Simulation summary

hydroxylated monoclinic ZrO2(-111) surface (4.5 bridging OH/nm²), C atom (bonded to 2 O and C) of intact adsorbed tBuCOOH, coverage 0.75 per nm² | HSE06 ΔSCF on r²SCAN+rVV10 geometries (remark: not checked against measurements; at best metastable, as a reacted form is lower; less sure, as electrons probably drifted into a level that the hole pulls down) | core-level C 1s binding-energy shift (relative to C bonded to 2 O and C in gaseous tBuCOOH): -0.71 eV
Ru(0001) slab with an ordered (2×2) overlayer of O adatoms in threefold hcp positions (¼ monolayer), C atom (bonded to H and 2 C; one of 4 alike) of intact adsorbed benzotriazole, coverage 0.99 per nm² | PBEsol ΔSCF on r²SCAN+rVV10 geometries (remark: not checked against measurements) | core-level C 1s binding-energy shift (relative to C bonded to H and 2 C in gaseous benzotriazole, a mean over 4 such atoms, after adding the adsorbate-free surface's work function): -1.37 eV
clean (-111) face of HfO2 in the monoclinic phase, C atom (bonded to 3 H and C; 2.1 Å above the adsorbate-free surface's top heavy atom; one of 2 alike) of intact adsorbed SiH3(NiPr2), coverage 0.76 per nm² | PBEsol ΔSCF on r²SCAN+rVV10 geometries (remark: not checked against measurements; at best metastable, as a reacted form is lower) | ΔBE(C 1s) vs. C bonded to 3 H and C in SiH3(NiPr2)(g): -0.38 eV
(101) surface of α-cristobalite SiO2 with a single-silanol density of 4.9 nm⁻², C atom (bonded to 3 H and C; one of 6 alike) of intact adsorbed Al(iPr)3, coverage 0.61 per nm² | HSE06 ΔSCF on r²SCAN+rVV10 geometries (remark: not checked against measurements) | core-level C 1s binding-energy shift (relative to C bonded to 3 H and C in gaseous Al(iPr)3, a mean over 6 such atoms): -1.05 eV
bare amorphous Al2O3, C atom (in CH3; bonded to 3 H, and to Al of the surface) of reacted GaMe3 (split into C2H6Ga (on O) and CH3 (on Al)), coverage 0.90 per nm² | PBEsol ΔSCF on r²SCAN+rVV10 geometries (remark: not checked against measurements; one small patch, and a learned potential made the glass; other products may be lower) | C 1s core-electron binding energy shift (ΔCEBE) from C attached to 3 H and one Ga in gaseous Me3Ga: -0.79 eV
bare β-Ga2O3 (010) surface, C atom (in C4H10AlO; bonded to H, O and 2 C) of reacted AlMe2(OiPr) (split into C4H10AlO (on Ga and O) and CH3 (on Ga)), coverage 0.73 per nm² | r²SCAN ΔSCF on r²SCAN+rVV10 geometries (remark: not checked against measurements; the surface is metastable, as it has a lower form; other products may be lower) | C 1s core-level shift with respect to C bound to H, O and 2 C in gas-phase dimethylaluminum isopropoxide: 0.02 eV | initial-state part of the C 1s shift (relative to C bonded to H, O and 2 C in gaseous AlMe2(OiPr)): 1.03 eV | final-state (screening) contribution to the C 1s core-level binding-energy shift relative to C bonded to H, O and 2 C in gaseous AlMe2(OiPr): -1.01 eV
bare Cu(100), C atom (bonded to 2 H and C, and to Cu of the surface; one of 2 alike) of intact adsorbed C2H4, coverage 0.99 per nm² | RPBE ΔSCF on r²SCAN+rVV10 geometries (remark: not checked against measurements) | C 1s binding energy shift with respect to C bound to 2 H and another C in gaseous C2H4 (adsorbate-free surface's work function added): -2.37 eV
bare β-Si3N4 (0001) surface, C atom (bonded to 2 F and C, and to Si of the surface) of intact adsorbed hexafluorobutadiene, coverage 0.67 per nm² | r²SCAN ΔSCF on r²SCAN+rVV10 geometries (remark: not checked against measurements; the surface is metastable, as it has a lower form; at best metastable, as a reacted form is lower) | ΔBE(C 1s) vs. C bonded to 2 F and C in C4F6(g): -1.88 eV | C 1s BE shift due to initial-state effects (ref. C bound to 2 F and C in C4F6 vapour): -0.58 eV | relaxation contribution to the C 1s chemical shift, referenced to carbon bonded to 2 F and one C in the free C4F6 molecule: -1.30 eV
clean (100) facet of the cubic polymorph of TaN (distorted structure), C atom (bonded to 2 H and C, and to Ta of the surface; one of 2 alike) of intact adsorbed C2H4, coverage 0.65 per nm² | PBEsol ΔSCF on r²SCAN+rVV10 geometries (remark: not checked against measurements; the thin slab distorts; the surface is metastable, as it has a lower form; the slab is probably too thin, so it may be 0.4 eV off) | C 1s binding energy shift with respect to C bound to 2 H and another C in gaseous C2H4 (adsorbate-free surface's work function added): -4.21 eV
anatase TiO2(001) hydroxylated to 4.7 terminal OH groups/nm², C atom (bonded to 3 H and C) of intact adsorbed BuPO3H2, coverage 0.78 per nm² | r²SCAN ΔSCF on r²SCAN+rVV10 geometries (remark: not checked against measurements; the real surface's full reconstruction is left out) | core-level C 1s binding-energy shift (relative to C bonded to 3 H and C in gaseous BuPO3H2): -0.33 eV | initial-state part of the C 1s shift (relative to C bonded to 3 H and C in gaseous BuPO3H2): 0.59 eV | final-state (screening) part of the C 1s shift (relative to C bonded to 3 H and C in gaseous BuPO3H2): -0.92 eV
AlN(10-10) with one NH2 on each surface Al atom and one H on each surface N atom, C atom (bonded to 3 H and Ga; C-Ga 1.98 Å) of intact adsorbed GaMe3, coverage 1.08 per nm² | PBEsol ΔSCF on r²SCAN+rVV10 geometries (remark: not checked against measurements) | C 1s core-electron binding energy shift (ΔCEBE) from C attached to 3 H and one Ga in gaseous Me3Ga: -2.24 eV
amorphous InGaZnO4 with 6.9 OH per nm², C atom (bonded to N and 3 C; C-N 1.47 Å, C-C 1.53 Å) of intact adsorbed SiH2(NHtBu)2, coverage 0.43 per nm² | HSE06 ΔSCF on r²SCAN+rVV10 geometries (remark: not checked against measurements; one small patch, and a learned potential made the glass; the surface is metastable, as it has a lower form; a bond of the surface opens) | core-level C 1s binding-energy shift (relative to C bonded to N and 3 C in gaseous SiH2(NHtBu)2): -0.88 eV
(111) surface of iridium with 25% of its fcc hollows occupied by oxygen in a 2×2 superstructure, C atom (bonded to 3 H and C; one of 2 alike) of intact adsorbed acetylacetone (enol), coverage 0.98 per nm² | PBEsol ΔSCF on r²SCAN+rVV10 geometries (remark: not checked against measurements; a bond of the surface opens) | core-level C 1s binding-energy shift (relative to C bonded to 3 H and C in gaseous Hacac, a mean over 2 such atoms, after adding the adsorbate-free surface's work function): -1.10 eV
bare Si(100), with buckled dimers (p(2×2)), C atom (bonded to H and 2 C; one of 3 alike) of intact adsorbed pyridine, coverage 0.85 per nm² | PBEsol ΔSCF on r²SCAN+rVV10 geometries (remark: not checked against measurements; less sure, as electrons probably drifted into a level that the hole pulls down) | ΔBE(C 1s) relative to C bonded to H and 2 C in gas-phase pyridine, 3-atom average: -0.47 eV
bare Co(0001), C atom (bonded to 3 H and C) of intact adsorbed butanal, coverage 1.19 per nm² | r²SCAN ΔSCF on r²SCAN+rVV10 geometries (remark: not checked against measurements; the hole is probably overscreened in this small cell; a charge-transfer final state, so the main line may lie higher) | core-level C 1s binding-energy shift (relative to C bonded to 3 H and C in gaseous butanal, after adding the adsorbate-free surface's work function): -0.34 eV | final-state (screening) part of the C 1s shift (relative to C bonded to 3 H and C in gaseous butanal, after adding the adsorbate-free surface's work function): -1.08 eV
bare hexagonal La2O3(0001), C atom (bonded to 3 H and Si; one of 3 alike) of intact adsorbed SiMe3(NMe2), coverage 0.83 per nm² | HSE06 ΔSCF on r²SCAN+rVV10 geometries (remark: not checked against measurements; a little less sure, as it converged slowly) | binding-energy offset of the C 1s XPS peak from that of C bonded to 3 H and one Si in gas-phase N-(trimethylsilyl)dimethylamine: -0.68 eV